Calculations on a (100) slab of tetragonal AuAsO₄ (I-4, #82) (15.1 Å film) with HSEsol+SOC yield a calculated lowest direct bandgap of 3.356 eV.
With r2SCAN, we obtain for a (100) slab of tetragonal ordered In₀.₂Ga₀.₈P (I-4m2, #119) (3.9 Å film) a calculated lowest direct bandgap of 1.972 eV.
With HSE06, we obtain for RbLi2YCl6 (R-3) a calculated lowest direct bandgap of 6.856 eV and a harmonic mean of the directional hole effective masses of 1.601 m0.
With r2SCAN, we obtain for the (001) surface of CaAuBiSe3 (P21/m) (9.5 Å film) a calculated lowest direct bandgap of 0.762 eV.
Calculations on the (11-20) surface of KScS2 (R-3m) (5.7 Å film) with LDA yield a calculated lowest direct bandgap of 1.403 eV.
With PBEsol, we obtain for a (010) slab of monoclinic ScOF (5.1 Å film) a calculated lowest direct bandgap of 2.635 eV.
Calculations on monoclinic Ga₂Ge₂O₇ (C2/m, #12) with HSE06 yield a calculated lowest direct bandgap of 4.597 eV and a harmonic mean of the directional hole effective masses of 1.731 m0.
With HSE06, we obtain for a (100) slab of orthorhombic Zn₃Cd₂S₃Se₂ (Imm2, #44) (7.9 Å film) a calculated lowest direct bandgap of 2.767 eV.
With HISS, we obtain for the (010) surface of HgSbTeI (Cm) (8.5 Å film) a calculated lowest direct bandgap of 1.839 eV.
Calculations on the (001) surface of MgTl2Cl4 (C2/m) (15.1 Å film) with HISS yield a calculated lowest direct bandgap of 5.002 eV.
Calculations on tetragonal NbRbFr₂Te₄ (I-42m, #121) with r2SCAN+SOC yield a calculated lowest direct bandgap of 1.393 eV.
Calculations on a (010) slab of monoclinic BiSnSe₃ (P2₁/m, #11) (8.1 Å film) with HSE06 yield a calculated lowest direct bandgap of 1.655 eV.
Calculations on a (100) slab of orthorhombic Ag₂S₃ (Fdd2, #43) (15.0 Å film) with HSE06 yield a calculated lowest direct bandgap of 1.869 eV.
With BLYP, we obtain for the (010) surface of Sn4OF6 (P212121) (10.7 Å film) a calculated lowest direct bandgap of 3.536 eV.
Calculations on a two-dimensional crystal of orthorhombic ordered SnS₀.₅Se₀.₅ (Pmc2₁, #26) (1 layer) with rev-vdW-DF2 yield a calculated lowest direct bandgap of 1.254 eV.
Calculations on the (100) surface of CsK2AsO4 (I-42m) (6.4 Å film) with HSE06 yield a calculated lowest direct bandgap of 4.335 eV.